Computed values

Task: estimate the r²SCAN result for SrMg2TeO6 in R-3.
Answer: a 5.563 Å, lattice parameter c 14.20 Å, density 4.709 g/cm3, avg. NN distance r$_{NN}$ 2.002 Å, d$_{min}$(Sr–first shell) 2.480 Å and longest Sr bond length in the first coordination shell 2.480 Å

Task: estimate the r²SCAN result for Al$_2$CdSeTe$_3$ in P1, #1.
Answer: heat of formation -0.7 eV/atom

Q: What does r2SCAN+D3(BJ)-ATM give for As$_2$CdK$_3$Rb in R3m, #160?
A: The softest optical mode frequency at q = 0 (negative if unstable) is 36.01 1/cm.

Q: What does r2SCAN+rVV10 give for GeMn$_3$ in Fm$\bar{3}$m, #225?
A: The DOS within ~0.2 eV of E$_F$ is 0.822 states/eV per atom, the mean Fermi velocity ⟨v$_F$⟩ is 3.580 10⁵ m/s, the near-E$_F$ spin polarization is -42.43 % and the max. atomic spin moment m$_s$ is 3.534 μ_B.
In the lab, GeMn3 (hexagonal, P63/mmc) shows an ordered moment of 2 μB (for Mn, neutron diffraction).

Task: estimate the MACE-MPA-0 (machine-learned potential) result for HfNb$_4$ in C2/m, #12 (remark: without LO-TO splitting).
Answer: highest phonon wavenumber at q = 0 (without LO–TO splitting) 169 1/cm

Q: What does vdW-DF3-opt1 give for Al$_2$NiRh in P4/mmm, #123?
A: The ρ$_{0λ}$ within the basal plane is 11.69 10⁻¹⁶ Ω m² and the bulk resistivity × MFP, c direction is 10.06 10⁻¹⁶ Ω m².

Task: estimate the r²SCAN result for CoFe$_6$Ni$_2$Pd$_3$ in C2/m, #12.
Answer: DOS within ~0.4 eV of E$_F$ 0.681 states/eV per atom, near-E$_F$ spin polarization -64.01 %, Voigt–Reuss–Hill shear modulus 65.90 GPa, E$_{Hill}$ 176.1 GPa, highest Gamma-point phonon wavenumber of the calculated cell 301.6 1/cm and max. atomic spin moment m$_s$ 3.143 μ_B

Task: estimate the LDA result for Ca$_2$MnO$_3$ in P$\bar{3}$m1, #164.
Answer: max. atomic spin moment m$_s$ 4.455 μ_B

Q: What does PET-OMat-S (machine-learned potential) give for Heusler AlCu$_2$Sc (remark: without LO-TO splitting)?
A: The highest phonon wavenumber at q = 0 (without LO–TO splitting) is 275 1/cm.

Task: estimate the PET-OMat-S (machine-learned potential) result for AgCaLaSeTe$_2$ in Cmcm, #63.
Answer: cell volume per atom 30 A^3/atom

Task: estimate the PBEsol result for InMg$_7$ in P$\bar{6}$m2, #187.
Answer: softest optical mode frequency at q = 0 (negative if unstable) 88.18 1/cm, e-ph resistivity at 300 K (I ∥ ab) 8.264 μΩ cm, ρ$_c$ (phonon-limited, 300 K) 7.911 μΩ cm, EPC constant λ 0.324 and electron mean free path at 300 K 14.58 nm

Q: What does r2SCAN+rVV10 give for CdF$_4$In$_2$ in I4/mmm, #139?
A: The softest optical mode frequency at q = 0 (negative if unstable) is 62.55 1/cm.

Q: What does PET-MAD-S 1.6 (machine-learned potential) give for CScSeY in P6$_3$mc, #186?
A: The elastic modulus C$_{44}$ is 76.87 GPa, the Hill-averaged Poisson ratio is 0.197, the polycrystalline longitudinal sound velocity is 6.287 km/s, the polycrystalline transverse sound velocity is 3.864 km/s and the elastic Debye temperature θ$_D$ is 481.3 K.

Q: What does PET-OMat-S (machine-learned potential) give for Pb4AsSbBr2 in P2/m?
A: The Voigt–Reuss–Hill shear modulus is 14.99 GPa, the E$_{Hill}$ is 39.06 GPa, the Hill-averaged Poisson ratio is 0.303, the polycrystalline longitudinal sound velocity is 2.675 km/s, the polycrystalline transverse sound velocity is 1.422 km/s and the elastic Debye temperature θ$_D$ is 147.2 K.

Q: What does LC-ωPBE give for aluminium antimonide in P4$_2$/mnm, #136?
A: The theoretical minimum vertical band gap is 5.492 eV.
In the lab, AlSb (F-43m) shows a smallest direct gap of 2.22 eV (300 K).

Q: What does PBEsol give for AsBiMg$_4$N$_6$ in Cm, #8?
A: The conduction-band effective mass is 0.23 m₀.

Task: estimate the PBEsol result for wurtzite Si$_{0.5}$Ge$_{0.5}$ (-1.2% biaxial strain in the (0001) plane).
Answer: strain energy E$_s$ 4.008 meV atom⁻¹ and average in-plane stress (σ$_{xx}$ + σ$_{yy}$)/2 (tensile > 0) -2.564 GPa

Task: estimate the rev-vdW-DF2 result for GaAl3As4 in P3m1.
Answer: heat of formation -0.4 eV/atom

Task: estimate the HSE06+BSE result for BeMg$_3$Te$_4$ in Cm, #8.
Answer: n(589 nm) with excitonic effects 2.811

Task: estimate the OFR2 result for ordered Mg$_{0.5}$Cd$_{0.5}$O in C2/c, #15.
Answer: heat of formation -1.7 eV/atom

Task: estimate the M05 result for Mg3Cd2Se5 in I-4m2.
Answer: theoretical minimum vertical band gap 3.706 eV

Q: What does r2SCAN+D3(BJ) give for ordered Sn$_{0.5}$Ge$_{0.5}$Se$_2$ in C2/m, #12 (+1.5% biaxial strain in the (100) plane, other dimensions held)?
A: The softest optical mode frequency at q = 0 (negative if unstable) is 69.52 1/cm.

Task: estimate the PBEsol result for AlInSiS in Cc.
Answer: polycrystalline transverse sound velocity 2.782 km/s and elastic Debye temperature θ$_D$ 321.0 K

Q: What does HSE06 give for CuIrMg$_4$ in P4/mmm, #123?
A: The heat of formation is -0.1 eV/atom.

Q: What does PET-OMAD-S (machine-learned potential) give for ordered In$_{0.6}$Ga$_{0.2}$Al$_{0.2}$Sb in R3m, #160 (remark: without LO-TO splitting)?
A: The highest phonon wavenumber at q = 0 (without LO–TO splitting) is 310 1/cm.

Q: What does LDA give for BaO$_6$RhSi in P312, #149?
A: The DOS within ~0.2 eV of E$_F$ is 0.719 states/eV per atom and the max. atomic spin moment m$_s$ is 0.001 μ_B.

Q: What does LDA give for AlInTe$_3$ in P2$_1$/m, #11 (+2.4% shear strain between [010] and [001])?
A: The theoretical minimum vertical band gap is 0.580 eV.

Q: What does vdW-DF give for Ba2Te2SeS in P1?
A: The cell volume per atom is 39 A^3/atom.

Q: What does PBEsol give for BaO$_8$SSeSr in P3m1, #156?
A: The theoretical band gap E$_g$ is 4.1 eV.

Task: estimate the HSE06 result for Ba$_2$CuP$_2$Zn in P$\bar{6}$m2, #187.
Answer: theoretical band gap E$_g$ 0.0 eV

Q: What does HSE06 give for AgAsCuO$_4$ in I$\bar{4}$, #82 (+1.5% shear strain between [100] and [001]) (remark: doubtful: it relaxed to a cell whose proportions differ from the given one's by over 8%)?
A: The softest optical mode frequency at q = 0 (negative if unstable) is 65.61 1/cm.

Q: What does PBEsol give for AgCs$_2$Se$_4$Ta in Fddd, #70 (-1% uniaxial strain along [010])?
A: The ε$_s$ is 7.